Simulation summary

compound  symmetry  system  functional  remark  result  experiment
Sc2Se3  R-3c  -  B1WC  -  theoretical band gap Eg 2.03 eV  Sc2Se3 (Fddd): band gap 2.13 eV
Ir3Mg2Zn6  -  (100) film, roughly 9 angstroms thick, using the ordered phase's crystallographic axes, outermost magnesium atoms replaced by indium  DFT (r2SCAN)  -  near-Fermi-level density of states (DOS, window half-width ≈ 0.2 eV) 0.457 states/eV per atom  -
(110)-oriented IrSc5Zn4 surface  P4/mmm, #123  9.3-Å-thick slab  DFT (r2SCAN)  -  ⟨dNN⟩ 2.781 Å; film thickness measured between the outermost atomic centers 7.138 Å; minimum nearest-neighbour distance 2.626 Å  -
Ge2InLa6  P-62m, #189  -  mBEEF  doubtful: it includes the strain energy of another functional's geometry  enthalpy of formation -0.60 eV atom⁻¹  -
orthorhombic Sb2Se3  -  sheet, thickness 1 layer  rev-vdW-DF2  -  electron affinity (EA) 4.60 eV  Sb2Se3 (Pnma): electron affinity 4.15 eV
SrBi2TiO6  R3  Sb substituting for Bi (6-fold site), 1 in 6  hybrid DFT (HSE06)  -  theoretical maximum gap around the Fermi energy 3.490 eV; theoretical E_LUMO − E_HOMO 3.490 eV  -
Ag2Au3Sr  P6/mmm, #191  Au-site Li, 1 of 18 replaced  DFT (r2SCAN)  -  cell length a 5.665 Å; c 4.585 Å; average distance from the impurity site to the 8 nearest atoms 2.743 Å; relative change in volume per atom -0.349 %  -
inverse Heusler CoFe2Ge  -  -  DFT (LDA)  -  near-Fermi-level density of states (DOS, window half-width ≈ 0.4 eV) 0.796 states/eV per atom; spin polarization P close to the Fermi level -12.97 %; maximum site-projected spin moment 2.585 μ_B  -
PdIn  Pm-3m  -  rev-vdW-DF2  -  near-Fermi-level density of states (DOS, window half-width ≈ 0.4 eV) 0.348 states/eV per atom  -
(311)-oriented MoO2 surface  Fm-3m, #225  8.9-Å-thick slab  hybrid DFT (HSE06)  -  maximum site-projected spin moment 1.442 μ_B  -
(11-20)-oriented Mg3N2 surface  R-3c, #167  5.4-Å-thick slab  r²SCAN+D3(BJ)  -  electron affinity (EA) 2.35 eV  -
BrSbTe  P3m1, #156  Te-site As, 1 of 9 replaced  MS1  doubtful: it includes the strain energy of another functional's geometry  ΔE_sub 1.03 eV  -
ordered AlAs0.4Sb0.6  Cm, #8  neutral Al vacancy (site 5 of 5), 70-atom supercell, referenced to the pure elements  DFT (r2SCAN)  -  ΔEf 3.35 eV  -
(010)-oriented SSn surface  P2_12_12_1, #19  8.9-Å-thick slab  DFT (r2SCAN)  -  E_surf 0.28 J m⁻²  -
C4NbSi2W  P3m1, #156  neutral Si vacancy (site 1 of 2), 32-atom supercell, referenced to the pure elements  hybrid DFT (HSE06)  doubtful: it includes the strain energy of another functional's geometry  ΔEf 6.62 eV  -
(001)-oriented Bi2CaO4 surface  C2/m, #12  6.1-Å-thick slab  DFT-PBEsol  -  electron affinity (EA) 3.28 eV  -
TaIr2Cu  I4/mmm  (100) surface, 4.0 Å film  r²SCAN+SOC  -  theoretical band gap Eg 0.00 eV  -
ordered CdS0.25Te0.75  R3m, #160  neutral Te vacancy (site 1 of 3), 32-atom supercell, referenced to the pure elements  DFT (r2SCAN)  -  ΔEf 2.95 eV  -
ScPtZn  Cmcm  neutral Zn interstitial, 36-atom cell  hybrid DFT (HSE06)  -  near-Fermi-level density of states (DOS, window half-width ≈ 0.4 eV) 0.349 states/eV per atom  -
α-quartz GeO2  P3_121, #152  Ge-site P, 1 of 9 replaced  DFT (r2SCAN)  doubtful  ΔE_sub 0.28 eV  -
Ba2O6TiZr  Fm-3m, #225  Ti-site vanadium, 1 of 4 replaced  r²SCAN+D3(BJ)-ATM  -  total spin magnetic moment of the cell 1 μ_B; maximum site-projected spin moment 0.845 μ_B  -
Zr2CoNi  P21/m  -  hybrid DFT (HSE06)  doubtful: it includes the strain energy of another functional's geometry  enthalpy of formation -0.25 eV atom⁻¹  -
Ni2Cu3Al3  P-62m  -  hybrid DFT (HSE06)  doubtful: it includes the strain energy of another functional's geometry  enthalpy of formation -0.39 eV atom⁻¹  -
(010)-oriented Ga2InPSb2 surface  Cm, #8  6.4-Å-thick slab  hybrid DFT (HSE06)  -  theoretical band gap Eg 0.75 eV  -